DFT results

- transition state for gas-phase ligand exchange between MoO<sub>2</sub>F<sub>2</sub> and AlH(CH<sub>3</sub>)<sub>2</sub> to give MoH(O)<sub>2</sub>F and Al(CH<sub>3</sub>)<sub>2</sub>F, step 2 of the 2-step singlet mechanism: ωB97X-D3(BJ) molybdenum–fluorine distance for the bond that the reaction cleaves 2.32 Å, Mo-F Mayer bond order (bond broken by the reaction) 0.20, aluminum–hydrogen distance for the bond that the reaction cleaves 2.54 Å, Al-H Mayer bond order (bond broken by the reaction) 0.04, Mo–H separation for the bond created by the reaction 1.72 Å, bond order (Mayer) of the Mo–H bond formed on going from reactants to products 0.91
- post-reaction complex for the gas-phase silyl transfer MoO<sub>2</sub>F<sub>2</sub> + SiHCl<sub>3</sub> → MoO<sub>2</sub>(SiCl<sub>3</sub>)F + HF, spin multiplicity 1: ωB97X-D3(BJ) molybdenum–fluorine distance for the bond that the reaction cleaves 2.46 Å, Mo-F Mayer bond order (bond broken by the reaction) 0.19, hydrogen–silicon distance for the bond that the reaction cleaves 2.78 Å, H-Si Mayer bond order (bond broken by the reaction) 0.00, Mo–Si separation for the bond created by the reaction 2.55 Å, bond order (Mayer) of the Mo–Si bond formed on going from reactants to products 0.90
- intermediate in the gas-phase ligand-exchange reaction MoO<sub>2</sub>F<sub>2</sub> + BH<sub>3</sub> → MoH(O)<sub>2</sub>F + BH<sub>2</sub>F, singlet, whose only reacting bonds are the old Mo-F and the new Mo-H, off the path: ωB97X-D3(BJ) molybdenum–fluorine distance for the bond that the reaction cleaves 1.86 Å, Mo-F Mayer bond order (bond broken by the reaction) 0.82, boron–hydrogen distance for the bond that the reaction cleaves 2.90 Å, B-H Mayer bond order (bond broken by the reaction) 0.00, Mo–H separation for the bond created by the reaction 1.68 Å, bond order (Mayer) of the Mo–H bond formed on going from reactants to products 0.94
- gas-phase reaction MoOF4 + Si(OSiH3)3 → MoOF3 + SiF(OSiH3)3, second reactant: a molecular model of an E′ centre, which is a threefold Si with an unpaired electron; surface modeled: silica: ωB97X-D3(BJ) bond length r(Mo–F) (reactant 1, reacting bond) 1.84 Å, BO_Mayer(Mo–F) of the reacting bond in reactant 1 0.90, Hirshfeld charge of Mo in the first reactant 1.13 e
- product adduct of MoHF<sub>5</sub> and SiF(NH<sub>2</sub>)<sub>3</sub> resulting from the gas-phase reaction between MoF<sub>6</sub> and SiH(NH<sub>2</sub>)<sub>3</sub>, singlet; second reactant: a molecular model of a hydride on nitride; surface modeled: silicon nitride: ωB97X-D3(BJ) molybdenum–fluorine distance for the bond that the reaction cleaves 3.83 Å, Mo-F Mayer bond order (bond broken by the reaction) 0.00, silicon–hydrogen distance for the bond that the reaction cleaves 2.60 Å, Si-H Mayer bond order (bond broken by the reaction) 0.03, Mo–H separation for the bond created by the reaction 1.64 Å, bond order (Mayer) of the Mo–H bond formed on going from reactants to products 0.92
- gas-phase reaction MoOF4 + cyclo[OSiH2OSiH2] → MoO(OSiH2OSiH2F)F3, second reactant: a molecular model of a siloxane ring of two Si; surface modeled: silica: ωB97X-D3(BJ) (remark: the new group bends back onto the metal, which a surface may not allow) d(Mo–F) of the broken bond in the product 2.58 Å, Mayer bond index for the cleaved Mo-F bond in the product 0.15, length of the newly formed Mo–O bond in the product 1.85 Å, Mo–O Mayer bond order in the product (new bond) 0.95, length of the newly formed Si–F bond in the product 1.63 Å, Si–F Mayer bond order in the product (new bond) 0.95
- product-side complex in the gas-phase protolytic ligand exchange MoF<sub>5</sub> + HCl → MoClF<sub>4</sub> + HF, spin multiplicity 2: ωB97X-D3(BJ) molybdenum–fluorine distance for the bond that the reaction cleaves 2.35 Å, Mo-F Mayer bond order (bond broken by the reaction) 0.24, hydrogen–chlorine distance for the bond that the reaction cleaves 2.54 Å, H-Cl Mayer bond order (bond broken by the reaction) 0.04, Mo–Cl separation for the bond created by the reaction 2.32 Å, bond order (Mayer) of the Mo–Cl bond formed on going from reactants to products 1.02
- gaseous MoFCl4⁻, triplet, anion of: tetrachlorofluoromolybdenum: ωB97X-D3(BJ) molybdenum–fluorine distance 1.851 Å, length of the shortest bond between central Mo and ligand Cl 2.268 Å, maximum centre-to-ligand Mo–Cl distance 2.385 Å, smallest angle subtended at molybdenum by two bonded chlorine atoms 91 degrees, θ<sub>max</sub>(Cl–Mo–Cl) 177 degrees, smallest chlorine–molybdenum–fluorine angle 88 degrees